HfTaW₆S₁₂Se₄ [Imm2] | rVV10 | density: 7.551 g/cm³ | mean distance to the nearest neighbour: 2.496 Å | lattice constant a: 3.296 Å | lattice constant b: 50.58 Å | lattice constant c: 5.705 Å | mean distance from the Hf site to its 6 nearest neighbours: 2.642 Å
Ir₂Pt₂Cu₃ [C2/m] | r2SCAN | density: 16.87 g/cm³ | mean distance to the nearest neighbour: 2.612 Å | lattice constant a: 11.51 Å | lattice constant b: 2.707 Å | lattice constant c: 6.595 Å | β of the conventional cell: 112.3 °